pristine W(110), reaction [C2H5O]* + Ru(tmm)(CO)3 → [C2H5O]Ru(tmm)(CO)2* + CO (Ru(tmm)(CO)3 = tricarbonyl(trimethylenemethane)ruthenium) at a full inhibitor layer of ethanol (bound by EtOH → C2H5O* + ½ H2; 6.7 per nm²), cell footprint 1.48 nm², gas pressure set to 10 Pa by transition-state theory on rev-vdW-DF2//r2SCAN+rVV10 (remark: not checked against measurements; from a constrained structure, not a true saddle; with estimated vibrations) -> log10 of the rate constant of the reaction from the adsorbed state in s⁻¹ (250 °C) -41.2
amorphous Al2O3 with 7.2 OH per nm², reaction O-H* + Mo(cht)(CO)3 → O-Mo(CO)3(cht·H)* (Mo(cht)(CO)3 = tricarbonyl(cycloheptatriene)molybdenum), 1.11 nm² cell, gas at 10 Pa by transition-state theory on ωB97M-V//r2SCAN+rVV10 (remark: r2SCAN+rVV10 missed its lab check on sticking probabilities; a lower path may exist; one patch of a glass that a learned potential made; the slab has a lower form; with estimated vibrations) -> log10 of the rate constant of the reaction from the adsorbed state in s⁻¹ (250 °C) -1.7
amorphous Si3N4 with 4.3 NH2 and 4.3 NH per nm², reaction N-[C2H6ClSi]* + MoO2Cl2 → N-MoOCl2(O[C2H6ClSi])* at a full inhibitor layer of dichlorodimethylsilane (bound by SiMe2Cl2 + H* → SiC2H6Cl* + HCl; 2.6 per nm²), less one molecule per cell,, 1.16 nm² cell, gas at 10 Pa by transition-state theory on rev-vdW-DF2//r2SCAN+rVV10 (remark: not checked against measurements; its edge-sharing tetrahedra may be unusually reactive; one patch of a glass that a learned potential made; the slab has a lower form; with estimated vibrations) -> log10 of the rate constant of the reaction from the adsorbed state in s⁻¹ (400 °C) -5.8
OH-terminated amorphous HfO2 (6.7 OH nm⁻²), reaction [C6H5S]* + HfCp(NMe2)3 → NMe2* + [C6H5S]Hf(C5H5)(NMe2)2 (HfCp(NMe2)3 = (cyclopentadienyl)tris(dimethylamido)hafnium) at a full inhibitor layer of benzenethiol (bound by PhSH + OH* → C6H5S* + H2O; 4.2 per nm²), less one molecule per cell,, cell footprint 1.19 nm², gas pressure set to 10 Pa by transition-state theory on rev-vdW-DF2//r2SCAN+rVV10 (remark: not checked against measurements; from a constrained structure, not a true saddle; one patch of a glass that a learned potential made; with estimated vibrations) -> log10 of the rate constant of the reaction from the adsorbed state in s⁻¹ (250 °C) -8.0
pristine Ru(0001), reaction Hf(NMe2)4 → Hf(NMe2)3* + NMe2* (Hf(NMe2)4 = tetrakis(dimethylamido)hafnium) at a full inhibitor layer of butanoic acid (bound by nPrCOOH → C4H7O2* + ½ H2; 6.3 per nm²), cell footprint 1.57 nm², gas pressure set to 10 Pa by transition-state theory on optB88-vdW//r2SCAN+rVV10 (remark: not checked against measurements; a structure isn't fully relaxed; a surface atom is drawn up, over an unknown barrier; from a constrained structure, not a true saddle; the inhibitors move aside, over an unknown barrier; with estimated vibrations) -> log10 of the rate constant of the reaction from the adsorbed state in s⁻¹ (250 °C) -57.8
hydroxylated monoclinic ZrO2(-111), with 4.5 bridging OH per nm², reaction Si(nPr)(OMe)3 → Si(nPr)(OMe)2* + OMe* (Si(nPr)(OMe)3 = trimethoxy(propyl)silane), 1.33 nm² cell, gas at 10 Pa by transition-state theory on HSE06-D3(BJ)//r2SCAN+rVV10 (remark: r2SCAN+rVV10 missed its lab check on sticking probabilities; includes a rearrangement of the surface; with estimated vibrations) -> log10 of the rate constant of the reaction from the adsorbed state in s⁻¹ (250 °C) 5.1
amorphous TiO2 surface of 4.1 OH/nm² carrying the O-MoOF3* product of the MoOF4 step O-H* + MoOF4 → O-MoOF3* + HF, reaction MoOF3* + H2 → MoHF3(OH)*, cell footprint 1.46 nm², gas pressure set to 10 Pa by transition-state theory on HSE06-D3(BJ)//r2SCAN+rVV10 (remark: not checked against measurements; one patch of a glass that a learned potential made; the reference surface relaxed to a lower form; with estimated vibrations) -> log10 of the rate constant of the reaction from the adsorbed state in s⁻¹ (250 °C) -5.7
OH-terminated amorphous SiO2 (4.1 OH nm⁻²), reaction O-[C4H12NSi]* + Ru(EtCp)2 → O-Ru(EtCp)* + [C4H12NSi]EtCp (Ru(EtCp)2 = bis(ethylcyclopentadienyl)ruthenium) at a full inhibitor layer of bis(dimethylamino)dimethylsilane (bound by SiMe2(NMe2)2 + H* → SiC4H12N* + C2H7N; 2.1 per nm²), cell footprint 1.45 nm², gas pressure set to 10 Pa by transition-state theory on HSE06-D3(BJ)//r2SCAN+rVV10 (remark: not checked against measurements; from a constrained structure, not a true saddle; one patch of a glass that a learned potential made; the slab has a lower form; with estimated vibrations) -> log10 of the rate constant of the reaction from the adsorbed state in s⁻¹ (250 °C) -32.6
native cobalt oxide, modelled as wurtzite CoO(0001) with 5.7 bridging OH/nm², reaction [C2H3O2]* + Hf(NMe2)4 → NMe2* + [C2H3O2]Hf(NMe2)3* (Hf(NMe2)4 = tetrakis(dimethylamido)hafnium) at a full inhibitor layer of acetic acid (bound by AcOH + OH* → C2H3O2* + H2O; 5.7 per nm²), less one molecule per cell,, cell footprint 1.40 nm², gas pressure set to 10 Pa by transition-state theory on rev-vdW-DF2//r2SCAN+rVV10 (remark: not checked against measurements; from a constrained structure, not a true saddle; other bonds change too; the top may be a constrained point on the way into the layer; this method nearly closes the oxide's gap; with estimated vibrations) -> log10 of the rate constant of the reaction from the adsorbed state in s⁻¹ (250 °C) -16.9
pristine TiN(100), reaction WCl5 → WCl4* + Cl* at a full inhibitor layer of aniline (bound by aniline → C6H6N* + ½ H2; 4.5 per nm²), cell footprint 1.78 nm², gas pressure set to 10 Pa by transition-state theory on rev-vdW-DF2//r2SCAN+rVV10 (remark: not checked against measurements; from a constrained structure, not a true saddle; its electronic state is in doubt; the adsorbed precursor is ionized, so this holds only at about one per cell; the top may be a constrained point on the way into the layer; with estimated vibrations) -> log10 of the rate constant of the reaction from the adsorbed state in s⁻¹ (400 °C) -0.1
pristine Cu(111), reaction MoO2Cl2 → MoO2Cl* + Cl* at a full inhibitor layer of acetylacetone (enol) (bound by Hacac → C5H7O2* + ½ H2; 2.7 per nm²), less one molecule per cell,, cell footprint 1.48 nm², gas pressure set to 10 Pa by transition-state theory on rev-vdW-DF2//r2SCAN+rVV10 (remark: not checked against measurements; from a constrained structure, not a true saddle; the inhibitors move aside, over an unknown barrier; with estimated vibrations) -> log10 of the rate constant of the reaction from the adsorbed state in s⁻¹ (400 °C) 13.1
Cu2O(100) with 5.6 bridging OH per nm² (a model of copper's native oxide), reaction O-[C3H9Si]* + HfCl4 → O-HfCl3* + [C3H9Si]Cl at a full inhibitor layer of (dimethylamino)trimethylsilane (bound by SiMe3(NMe2) + H* → SiC3H9* + C2H7N; 2.8 per nm²), 1.43 nm² cell, gas at 10 Pa by transition-state theory on HSE06-D3(BJ)//r2SCAN+rVV10 (remark: not checked against measurements; with estimated vibrations) -> log10 of the rate constant of the reaction from the adsorbed state in s⁻¹ (250 °C) -11.9
pristine Mo(110), reaction [C5H14NSi]* + Ru(EtCp)2 → EtCp* + [C5H14NSi]Ru(EtCp)* (Ru(EtCp)2 = bis(ethylcyclopentadienyl)ruthenium) at a full inhibitor layer of (dimethylamino)trimethylsilane (bound by SiMe3(NMe2) → SiC5H14N* + ½ H2; 2.0 per nm²), cell footprint 1.54 nm², gas pressure set to 10 Pa by transition-state theory on optB88-vdW//r2SCAN+rVV10 (remark: not checked against measurements; from a constrained structure, not a true saddle; with estimated vibrations) -> log10 of the rate constant of the reaction from the adsorbed state in s⁻¹ (250 °C) -29.0
amorphous MoO3, OH coverage 4.1 nm⁻² (native MoOx model), reaction Ru(C6H6)(chd) → Ru(C6H6)* + chd (Ru(C6H6)(chd) = (benzene)(1,3-cyclohexadiene)ruthenium), cell footprint 1.46 nm², gas pressure set to 10 Pa by transition-state theory on HSE06-D3(BJ)//r2SCAN+rVV10 (remark: r2SCAN+rVV10 missed its lab check on sticking probabilities; a lower path may exist; an upper limit; from a constrained structure, not a true saddle; one patch of a glass that a learned potential made; with estimated vibrations) -> log10 of the rate constant of the reaction from the adsorbed state in s⁻¹ (250 °C) -5.4
Cl/Si0.5Ge0.5(100)-(2×1) (two Cl per dimer, one on each atom), reaction GeH4 → GeH3* + H*, cell footprint 1.22 nm², gas pressure set to 10 Pa by transition-state theory on ωB97M-V//r2SCAN+rVV10 (remark: r2SCAN+rVV10 missed its lab check on sticking probabilities; one random arrangement of the alloy; with estimated vibrations) -> log10 of the rate constant of the reaction from the adsorbed state in s⁻¹ (250 °C) -8.2
Co(0001) surface with a full monolayer of hydrogen adsorbed at fcc sites, reaction aniline → C6H6N* + H* (by C-H scission), cell footprint 0.84 nm², gas pressure set to 10 Pa by transition-state theory on rev-vdW-DF2//r2SCAN+rVV10 (remark: this method missed its lab check on sticking probabilities; with estimated vibrations) -> log10 of the rate constant of the reaction from the adsorbed state in s⁻¹ (250 °C) -9.5